At the DFT (PBEsol) level, quartz-type BPO4 (space group P3121) (+3% biaxial strain in the (0001) plane) shows an elastic strain energy of 7.768 meV atom⁻¹ and a half-trace of the in-plane stress tensor (compression negative) of 4.600 GPa.

At the MEAM (force field) level, orthorhombic NiFeMn (space group Imm2, No. 44) (+2.4% biaxial strain in the (001) plane) shows a mean atomic volume of 12.1 Å3/atom.

At the PBE+D3(BJ) level, rhombohedral InSb3S6 (space group R3m, No. 160) shows a hole effective mass (harmonic mean over directions) of 0.719 m_0.

According to DFT (PBE), a 2D form of indium(II) telluride (on the lattice of InSe) (remark: without LO-TO splitting) has a highest Γ-point phonon frequency of 217 cm^-1.

At the WC level, rhombohedral FeAlBi2O6 (space group R3, No. 146) (-1.5% uniaxial strain along [0001]) (remark: not the ground state) shows a maximum spin magnetic moment on a single atom of 3.710 Bohr magnetons, an elastic strain energy of 1.155 meV atom⁻¹ and a uniaxial tensile stress (negative in compression) of -2.182 GPa.

According to PET-OMAD-S (machine-learned potential), tetragonal ordered Nb0.5Ta0.5Mo (space group P4/mmm, No. 123) has a Hill shear modulus of 54.89 GPa, an isotropic Young's modulus in the Voigt–Reuss–Hill (VRH) scheme of 151.4 GPa, a C11 of 319.4 GPa, a C12 of 152.5 GPa, a C13 of 152.5 GPa and a C33 of 320.9 GPa.

At the DFT (PBEsol) level, trigonal ordered Ga0.5Al0.5As (space group P3m1, No. 156) (+3.6% biaxial strain in the (0001) plane, other dimensions held) shows a hole effective mass (harmonic mean over directions) of 0.102 m_0.

According to GFN1-xTB (tight binding), HfZr3Se8 (space group P-3m1) (remark: doubtful: it relaxed to a cell whose proportions differ from the given one's by over 8%) has a mean atomic volume of 24.7 Å3/atom.

At the B3LYP level, rhombohedral InCdGaO4 (space group R3m, No. 160) shows a calculated band-gap energy of 2.57 eV.

According to DFT (PBEsol), orthorhombic ordered NiP0.5As0.5 (space group Amm2, No. 38) (Amm2 order with 61% unlike pairs) has a mean atomic volume of 13.0 Å3/atom.

At the DFT (PBEsol) level, rhombohedral Fe2BiAlO6 (space group R3, No. 146) shows a calculated band-gap energy of 0.42 eV.

According to PBE+D3(BJ), trigonal Sn2TaS6 (space group P-3m1, No. 164) (on the lattice of TaSn2Se6) has an electronic density of states near the Fermi level (within about 0.2 eV) of 0.306 states/eV per atom.